DFT results

Calculations on the (11-20) surface of Ge4C (R-3m) (5.6 Å film) with DFT-PBEsol yield a work function of 4.6 eV. With DFT-PBEsol, we obtain for a neutral oxygen vacancy (V(O)) (site 1 of 3) in Gd2Si2O7 (gadolinium pyrosilicate) (C2/m) (simulation box of 33 atoms) a net spin moment of the cell of 42 μB and a largest spin moment on one atom of 6.862 μB. With DFT-PBEsol, we obtain for Fe2AlGe (Fm-3m) a density of states within about 0.4 eV of the Fermi level of 0.873 states/eV per atom and a largest spin moment on one atom of 0.000 μB. With DFT (r2SCAN), we obtain for the (010) surface of Ba2MgAl2As4 (C2/m) (4.0 Å film) an electron affinity of 2.1 eV. With EAM (force field), we obtain for Mo2PtPd6 (C2/m) a bulk modulus of 159 GPa. Calculations on the (11-20) surface of CoAgCu2 (R3m) (3.9 Å film) with DFT (r2SCAN) yield a surface energy of 1.5 J/m2. With DFT (r2SCAN), we obtain for a neutral interstitial nitrogen atom (N(i)) in ZrRuAu2 (P4/mmm) (simulation box of 32 atoms) a density of states within about 0.4 eV of the Fermi level of 0.309 states/eV per atom. With DFT (r2SCAN), we obtain for SrCuGe (P-6m2) a density of states within about 0.2 eV of the Fermi level of 0.564 states/eV per atom and a mean Fermi velocity of 5.137 10⁵ m/s.